Simulation summary

WC gives orthorhombic Tl2ClI (space group Amm2, no. 38) a theoretical smallest direct gap of 1.552 eV.
HSE06@PBE predicts that CaMg2Bi2 (space group P-3m1) has a theoretical smallest direct gap of 1.168 eV.
PW91 gives orthorhombic Al2In3As2Sb3 (space group Imm2, no. 44) (-2.25% biaxial strain parallel to (001), zero out-of-plane strain) a theoretical smallest direct gap of 0.200 eV.
DFT (PBEsol) gives TiNiSi (space group F-43m) (-2.4% biaxial strain in the (110) plane) a theoretical smallest direct gap of 1.085 eV.